Computed values

Formula, Symmetry, System, Theory, Mean transverse strain [%]
CaAuAs, P-6m2, +3% uniaxial strain along [1-100], r2SCAN, -0.970
rhombohedral In₃GaP₃Sb, "R3m, rhombohedral", +3% uniaxial strain along [1-100], r2SCAN, -0.737
rhombohedral MoV₂S₆, "R-3, rhombohedral", +0.8% uniaxial strain along [11-20], rVV10, -0.231
AlB2-type manganese diboride, -, -0.75% uniaxial strain along [1-100], r2SCAN, 0.129
Sn2Si3C4Ge, P3m1, -0.5% uniaxial strain along [11-20], r2SCAN, 0.094
ScAuGe, P63mc, -1% uniaxial strain along [11-20], PBEsol, 0.371
trigonal SnSi₃, "P-3m1, trigonal", +4.5% uniaxial strain along [0001], r2SCAN, -0.594
CuPN2, I-42d, +0.8% uniaxial strain along [001], r2SCAN, -0.299